HSEsol gives intermetallic Pd8AuSn2 [C2/m] a calculated E_gap of 0.00 eV.

DFT (PBEsol) predicts that cobalt at the magnesium position (CoMg) in ilmenite-type magnesium metagermanate (dopant: Co, 25%) has a M_tot per cell of 3 Bohr magnetons and a highest spin moment of any atom of 2.501 Bohr magnetons.